formula  space group  functional  calculated band gap by DD-RSH-CAM [eV]
ZnMg$_{3}$Te$_{4}$  P$\bar{4}$3m  DD-RSH-CAM  3.47